Simulation summary

| crystal | system | functional | remark | result |
|---|---|---|---|---|
| BH2OC(CH3)(CHC(CH3)(O))* → acac* + BH2* on Mo(110) | acac: acetylacetonate | RPBE//rev-vdW-DF2 | - | activation barrier from the adsorbed reactant 0.53 eV; energy of the transition state relative to the gas-phase reactant -0.82 eV |
| MoO2Cl2* dissociation into MoO2Cl* and Cl* on the Si-terminated (112) surface of tetragonal MoSi2 with 12.1 preadsorbed O atoms per nm² | 1.24 nm² cell | harmonic transition-state theory on rev-vdW-DF2 | this method missed its lab check on clean surfaces' barriers; the surface itself rearranges; the layer rearranges into a higher form than its reference, and a lower one may exist; the layer has a lower arrangement that the search missed; the saddle has no imaginary mode on a rigid slab; may include a further rebuilding of the surface; DFT didn't follow the whole path | log10 of the backward rate constant in s⁻¹ (300 °C, per site at unit coverages) -5.0 |
| [NbO(H2PO4)(OH)2(H2O)2] in water | octahedral, singlet, ligand bound by 1 phosphoryl O, protonated at phosphoryl O ×2; ligand, in any protonation state: phosphate | B3LYP-D4/C-PCM with 12 explicit outer waters | - | mean bond length from Nb to the ligand's phosphoryl O 2.085 Å; mean bond length from Nb to oxo 1.753 Å; mean bond length from Nb to hydroxide 1.942 Å; mean bond length from Nb to water 2.280 Å; number of hydrogen bonds donated to the outer waters 5; number of hydrogen bonds accepted from the outer waters 5 |
| gas-phase reaction W(CO)5(NMe3) → W(CO)5 + NMe3 | - | a collision-limit estimate on CCSD(T)//PBE0-D3(BJ) | not checked against measurements | log10 of an upper bound on the high-pressure rate constant in s⁻¹ (200 °C) 2.2; log10 of an upper bound on the high-pressure rate constant in s⁻¹ (300 °C) 5.2; log10 of an upper bound on the high-pressure rate constant in s⁻¹ (400 °C) 7.3 |
| ζ-diniobium pentoxide | Cl_O, on the 8f site with 2 Nb neighbours at a mean 1.94 Å | HSE | the host's gap is unsure; this method missed its lab check | transition level above valence band (+1/0) 3.61 eV; transition level below conduction band (+1/0) 0.56 eV |
| Rh(CO)4 adsorbed on Rh(111) precovered with 4.0 CO per nm² | 1.01 nm² cell | r²SCAN+rVV10//rev-vdW-DF2 | the same calculation in rev-vdW-DF2 missed its lab check on clean surfaces; a ligand is bound by another atom than usual; the slab's lower magnetic state isn't used | formation energy (against Rh(s), CH4(g), H2O(g) and H2(g)) 5.31 eV; change in adsorption energy from the clean surface (positive if weaker) 0.17 eV |
| reaction Ir(EtCp)(cod)* → Ir(cyclo[C(CHCH3)CHCHCHCH])(cod)* + H* on Ir(111) precovered with 7.4 O per nm² | 1.61 nm² cell, cod: 1,5-cyclooctadiene | harmonic transition-state theory on optB88-vdW//rev-vdW-DF2 | the same calculation in rev-vdW-DF2 missed its lab check on clean surfaces' barriers; may be too fast, as any rise to the separated fragments isn't counted | log10 of the reaction probability per collision from the gas (300 °C, if the layer doesn't block it) -1.6 |
| amorphous SiO2 film surface with an areal OH density of 4.1/nm² | Mo(CO)6 adsorbed on a full inhibitor layer of trimethoxy(propyl)silane (bound by Si(nPr)(OMe)3 + H* → SiC5H13O2* + CH4O; 2.8 per nm²), 1.45 nm² cell, gas at 10 Pa | transition-state theory on HSE06-D3(BJ)//r²SCAN+rVV10 | not checked against measurements; one patch of a glass that a learned potential made; the slab has a lower form; with estimated vibrations | log10 of the equilibrium fractional coverage by the intact molecule, ignoring reactions (250 °C) -8.3 |
| ZrSiO4 (amorphous) | reaction Zr-O + H2O → Zr-OH + H-O of one molecule with one Zr-O bond, at one 2.07 Å bond picked for a low transition state, with the attacked Zr bonded to 5 O, and the leaving O to 3 Zr at angles of 99° and 155° to the bond | transition-state theory on r²SCAN+rVV10 | not checked against measurements; a learned potential made the glass; other bonds change too; the attacked bond doesn't fully break; no tunnelling or back reaction | log10 of the prefactor in s⁻¹ (including the zero-point term, 25 °C) 15.0; log10 of the prefactor in s⁻¹ (including the zero-point term, 400 °C) 14.0; log10 of the prefactor in s⁻¹ (including the zero-point term, 900 °C) 13.7 |
| the reaction Ir(CH2CHCH2)(CH2CHCH)* → Ir(CH2CHCH2)* + CH2CHCH* on Al/Ir-terminated IrAl(110) | - | optB88-vdW//rev-vdW-DF2 | this method puts whole depositions too far uphill | reaction energy (each species adsorbed separately) 0.81 eV |
| gaseous BHI2 | name: diiodoborane | binary-encounter-Bethe (BEB) theory on Hartree-Fock orbitals with an ωB97M-V threshold | not checked against measurements | peak total electron-impact ionization cross section 12.5 Å²; electron energy at the peak of the ionization cross section 56 eV |
| gaseous BH2N(C(CH3)(NCH(CH3)2))(CH(CH3)2) | 10 Pa in 100 Pa of N2 | unimolecular rate theory on r²SCAN-D4//PBE0-D3(BJ) | the same calculation in ωB97M-V missed its lab check on main-group rates; faster routes may be missing | log10 of an upper bound on the total one-step unimolecular decomposition rate in s⁻¹ (100 °C) -15.4; log10 of an upper bound on the total one-step unimolecular decomposition rate in s⁻¹ (200 °C) -8.3; log10 of an upper bound on the total one-step unimolecular decomposition rate in s⁻¹ (300 °C) -3.6; log10 of an upper bound on the total one-step unimolecular decomposition rate in s⁻¹ (400 °C) -0.3; temperature at which an upper bound on the total one-step unimolecular decomposition rate reaches 0.01 s⁻¹ 345 °C |